Calculated properties

PBEsol+DMFT run on CrB2 in P6_3/mmc, neutral interstitial boron (B_i), cell size N_atoms = 48 finished: maximum dynamically screened moment of a d shell in the paramagnetic state = 0.183 μB, maximum equal-time d-shell moment = 1.867 μB